Within GGA-PBEsol, a neutral In-on-Al antisite (site 1 of 4) in InGaAl4N6 in P3m1 (36-atom cell) is found to have a calculated E_LUMO − E_HOMO of 1.456 eV.
Within PBE+D3(BJ), a phosphorus dopant on a selenium site (site 3 of 6) in rhombohedral BiSb3Se6 in R3m, rhombohedral (dopant: P, 4.17%) is found to have a calculated E_LUMO − E_HOMO of 0.000 eV.
Within GGA-PBE, rhombohedral TlBiSe2 (thallium bismuth diselenide) in R-3m, rhombohedral is found to have a calculated E_LUMO − E_HOMO of 0.060 eV.
A neutral thallium monovacancy in corundum-type dithallium trioxide (30 atoms/cell) was studied in revPBE (remark: doubtful: the moment doesn't fit the electron count, so bands are partly filled on this k-mesh), where its calculated E_LUMO − E_HOMO equals 0.000 eV.
Within DFT-LDA, trigonal ZrHfS2Se2 in P-3m1, trigonal is found to have a calculated E_LUMO − E_HOMO of 0.045 eV.
Cu substituting for Zn (site 2 of 3) in Hg3Zn3STe5 in P3m1 (16.7% Cu) was studied in DFT-LDA, where its calculated E_LUMO − E_HOMO equals 0.000 eV.
A neutral tellurium monovacancy (next to 3 W) in hexagonal WMoTe4 in P-6m2, hexagonal (24 atoms/cell) was studied in r²SCAN, where its calculated E_LUMO − E_HOMO equals 0.157 eV.
Within GGA-PBEsol, a tin dopant on an aluminum site (site 1 of 2) in monoclinic Ga3AlSb4 in Cm, monoclinic (1-in-4 replacement) is found to have a calculated E_LUMO − E_HOMO of 0.000 eV.
Within GGA-PBE, a neutral silicon monovacancy (site 2 of 3) in monoclinic Si5C2Ge3 in C2, monoclinic (30 atoms/cell) is found to have a calculated E_LUMO − E_HOMO of 0.000 eV.
trigonal Mo4S5SeTe2 in P3m1, trigonal was studied in vdW-DF-C09, where its calculated E_LUMO − E_HOMO equals 0.000 eV.
Within HSE, a neutral Si vacancy (next to 1 Ge and 3 Si) in Ge5Si7 in R3 (24-atom cell) (remark: doubtful: the moment doesn't fit the electron count, so bands are partly filled on this k-mesh) is found to have a calculated E_LUMO − E_HOMO of 0.000 eV, a net spin magnetisation per cell of 1.25 Bohr magnetons and a maximum local spin moment of 0.246 Bohr magnetons.
A manganese dopant on a silicon site in hexagonal Ge5Si in P63mc, hexagonal (1-in-6 replacement) was studied in MS2 (remark: doubtful: the moment doesn't fit the electron count, so bands are partly filled on this k-mesh), where its calculated E_LUMO − E_HOMO equals 0.000 eV.